S3SeSn2 (Ima2, no. 46), (001)-plane biaxial strain: -3%, cell clamped out of plane; TASK; calculated smallest direct gap: 1.419 eV
Ir3Ru (Cmmm, no. 65); r²SCAN; unit-cell edge length a: 5.414 angstrom; lattice constant b: 7.660 angstrom; c: 2.704 angstrom; density ρ: 20.07 g/cm3; average nearest-neighbor distance ⟨dNN⟩: 2.704 angstrom
SSr2Te (R-3m, no. 166); HSE06; calculated smallest direct gap: 3.036 eV
KNa2BiBr6 (R3), -0.8% biaxial strain in the (0001) plane; PBEsol (remark: without LO-TO splitting); highest-frequency Γ mode without LO–TO splitting: 167 cm⁻¹
brookite O2Ti (Pbca, no. 61), -1.6% uniaxial strain parallel to [001]; r2SCAN+D3(BJ)-ATM; lowest zone-center optical phonon frequency (negative if imaginary): 123.3 cm⁻¹; average high-frequency dielectric constant: 6.395; orientationally averaged refractive index in the long-wavelength limit: 2.529; vs measured: unstrained O2Ti (brookite, Pbca): refractive index 2.586 (at 589 nm, single value listed); unstrained O2Ti (rutile, P42/mnm): electronic permittivity 7.33 (low temperature)
Ca3Cd6BiSb2 (C2/m); PBEsol (remark: doubtful); mean density of states in a window of roughly ±0.4 eV centred on EF: 0.350 states/eV per atom
PdF3 (R-3c); MACE-MPA-0 (machine-learned potential); lowest zone-center optical phonon frequency (negative if imaginary): 93.99 cm⁻¹
Hf2S4Te2Zr (P3m1, no. 156), P = 4 GPa; LDA; mean density of states in a window of roughly ±0.2 eV centred on EF: 0.283 states/eV per atom
La3AlC (Pm-3m); PBEsol; volume: 27.0 Å³ per atom
Ba2InGa3 (Cm); PET-OMat-S (machine-learned potential); G_VRH: 23.87 GPa; VRH-averaged elastic modulus E: 57.69 GPa; Poisson's ratio (Voigt–Reuss–Hill average): 0.208; polycrystalline longitudinal sound velocity: 3.339 km/s; S-wave velocity of the polycrystalline material: 2.026 km/s; Debye temperature from elastic constants: 218.2 K
zincblende SeZn (F-43m, no. 216), applied [110]–[001] shear of +1.8%; vdW-DF3-opt1; elastic strain energy: 0.908 meV/atom; shear stress σs: 0.703 GPa
Pb2Y (Cmcm, no. 63), (100)-plane biaxial strain: +1.5%, cell clamped out of plane; HSE06; mean density of states in a window of roughly ±0.2 eV centred on EF: 0.468 states/eV per atom
AlCu2GaSe4 (I-4, no. 82); PBEsol+U; calculated smallest direct gap: 0.880 eV
H4S2Sc4SeTe (C2/m, no. 12); r²SCAN; lowest zone-center optical phonon frequency (negative if imaginary): 115.5 cm⁻¹
Hg2MgTe3 (I-4m2, no. 119); PBEsol; G_VRH: 12.96 GPa; VRH-averaged elastic modulus E: 35.07 GPa; stiffness matrix element C11: 62.57 GPa; stiffness matrix element C12: 23.50 GPa; stiffness matrix element C13: 34.17 GPa; stiffness matrix element C33: 48.25 GPa
zincblende AlAs, +3% strain along the [110] axis, no transverse cell relaxation; HSE06; calculated E_gap: 1.96 eV; vs measured: unstrained AlAs (F-43m): band gap 2.15 eV (300 K)